Computed values

MgFeAs₂O₇ (P2₁/c, no. 14) by r2SCAN+U → O 2p orbital occupancy per atom 5.1, occupied O 2p band centre relative to the VBM -4.34 eV
Na2SrZn2O4 (C2/m) by r2SCAN meta-GGA → mean Bader charge on sodium atoms 0.87 e, mean Bader charge on strontium atoms 1.54 e, mean Bader charge on zinc atoms 1.15 e, mean Bader charge on oxygen atoms -1.39 e
MgAgAuGa (F4̄3m, no. 216), 197Au Mössbauer resonance by r2SCAN meta-GGA → ΔEQ(Au) 0.00 mm/s
Sr₂InRuO₆ (P2₁/c, no. 14) by r2SCAN meta-GGA → VB1–VB2 splitting in the spin channel of the VBM 0.12 eV
Cs₂Bi₂ZnSe₅ (Pnma, no. 62) by r2SCAN+rVV10 → Cs 5p orbital occupancy per atom 6.0, occupied Cs 5p band centre relative to the VBM -8.14 eV, Bi 6s orbital occupancy per atom 2.0, occupied Bi 6s band centre relative to the VBM -9.88 eV, Bi 6p orbital occupancy per atom 2.3, Zn 3d orbital occupancy per atom 10
HfTiInN (P3̄m1, no. 164) by r2SCAN meta-GGA → g(EF) 0.41 per eV per atom
TiPdAgIn (F4̄3m, no. 216) by r2SCAN meta-GGA → absorptive part of the interband relative permittivity at 3 eV 16, absorptive part of the interband relative permittivity at 5 eV 7.4
Cu₅Au₄ (P1̄, no. 2) by r2SCAN meta-GGA → absorptive part of the interband relative permittivity at 0.5 eV 68, absorptive part of the interband relative permittivity at 0.75 eV 20, absorptive part of the interband relative permittivity at 1 eV 7.9, absorptive part of the interband relative permittivity at 1.25 eV 4.0, absorptive part of the interband relative permittivity at 1.5 eV 2.5, absorptive part of the interband relative permittivity at 2 eV 8.1